r²SCAN+rVV10 run on α-cristobalite SiO2(101) with 4.9 single silanols per nm², surface O atom (bonded to Si, and to Al of the adsorbate; 0.3 Å below the adsorbate-free surface's top heavy atom) beside the adsorbed product of the step O-AlMe(OiPr)* + H → O-Al(OiPr)(CH2)* + H2 (earlier: AlMe2(OiPr) monomer binds at O-H and loses Me as CH4), coverage 0.61 per nm² (remark: the product may have lower forms) finished: O–Si bond length = 1.59 Å, interatomic distance of the O-Al bond (substrate to adsorbate) = 1.72 Å